Formula; System; Functional; Remark; Uncorrected ΔEox (stoichiometric → oxidised interface, vs. O₂ at 0 K) [eV per O added]
a shorted capacitor of polar (Pca21) Hf0.5Zr0.5O2 (001) between RuAl(110) electrodes; 8 cation planes thick, ordered alloy, CsCl-type RuAl strained to fit the film, abrupt single-domain model, polarization counted from cubic fluorite, with 1 O added for each outermost cation at its top interface, polarized toward the top interface; PBEsol on r2SCAN+rVV10 geometries; "not checked against measurements; includes any change in the interface's reconstruction"; -3.58